At the r2SCAN meta-GGA level, CuZnF5 in P2_1/c shows a shortest Cu–F bond length of 1.86 angstrom and a shortest Zn–F bond length of 1.91 angstrom.

According to r²SCAN+U+rVV10, TlMnAcBr6 in P-31c has a shortest Mn–Br bond length of 2.71 angstrom, a shortest Ac–Br bond length of 3.04 angstrom and a shortest Tl–Br bond length of 3.26 angstrom.

According to r2SCAN meta-GGA, Y12Co6Au in Im-3 has a nearest-neighbour spacing d(Co–Co) of 2.16 angstrom, a shortest Y–Co bond length of 2.71 angstrom and a shortest Y–Au bond length of 3.44 angstrom.

According to r²SCAN+rVV10, NaPaSe2S in Cmcm has a shortest Pa–S bond length of 2.64 angstrom, a shortest Pa–Se bond length of 2.77 angstrom and a shortest Na–S bond length of 2.86 angstrom.

According to r2SCAN meta-GGA, Ca2In3Si2 in C2/m has a nearest-neighbour spacing d(Si–Si) of 2.33 angstrom, a shortest In–Si bond length of 2.80 angstrom and a shortest Ca–Si bond length of 3.07 angstrom.

According to r²SCAN+rVV10, ordered SnTe0.5Se1.5 in Pmn2_1 has a shortest Sn–Se bond length of 2.71 angstrom and a shortest Sn–Te bond length of 2.89 angstrom.

According to r²SCAN+U, NaNpF4 in I4_1/amd has a shortest Np–F bond length of 2.40 angstrom and a shortest Na–F bond length of 2.46 angstrom.

At the r²SCAN+U level, Ba2PdPuO6 in R-3 shows a shortest Pd–O bond length of 2.02 angstrom, a shortest Pu–O bond length of 2.18 angstrom and a shortest Ba–O bond length of 2.82 angstrom.

According to r²SCAN+rVV10, Ag4CuSe4 in P1 has a shortest Cu–Se bond length of 2.38 angstrom and a shortest Ag–Se bond length of 2.51 angstrom.

According to r²SCAN+U, Sr7Mn7O20 in P2/m has a shortest Mn–O bond length of 1.86 angstrom and a shortest Sr–O bond length of 2.59 angstrom.

According to r2SCAN meta-GGA, Hf2Ir2Sn in P4/mbm has a shortest Hf–Ir bond length of 2.75 angstrom and a shortest Ir–Sn bond length of 3.01 angstrom.

According to r²SCAN+rVV10, ordered SrTe0.5S0.5 in R-3m has a shortest Sr–S bond length of 3.07 angstrom and a shortest Sr–Te bond length of 3.27 angstrom.

At the r²SCAN+rVV10 level, KAuUSe3 in Cmcm shows a shortest Au–Se bond length of 2.55 angstrom, a shortest U–Se bond length of 2.88 angstrom and a shortest K–Se bond length of 3.31 angstrom.

At the r2SCAN meta-GGA level, LiPu4F10 in P-1 shows a shortest Li–F bond length of 2.04 angstrom and a shortest Pu–F bond length of 2.40 angstrom.

At the r2SCAN meta-GGA level, Sc3FeGe3 in C2/m shows a shortest Fe–Ge bond length of 2.34 angstrom, a nearest-neighbour spacing d(Ge–Ge) of 2.60 angstrom and a shortest Sc–Ge bond length of 2.75 angstrom.

According to r2SCAN meta-GGA, Ca6In5Bi in Cmmm has a shortest Ca–In bond length of 3.23 angstrom and a shortest Ca–Bi bond length of 3.31 angstrom.